First-principles data

We ran GGA-PBEsol on In4GaB2N7 (Imm2) and found that its V/N is 11.6 Å^3/atom.